First-principles data

formula; system; functional; remark; mean bond length in cation layer 7 (counted from the polarization's positive face) [Å]; mean bond length in cation layer 8 (counted from the polarization's positive face) [Å]
isolated slab with 8 metal-atom layers built from bulk ferroelectric Pca21 Hf0.5Zr0.5O2 in the (111) orientation; polar axis c, Hf and Zr in alternate planes, with 4 H2O taken up on each face and 1 × (H⁺ taken off on the positive face and H⁺ added on the negative face) per 45 Å² cell; r2SCAN+rVV10; not checked against measurements; 2.139; 2.141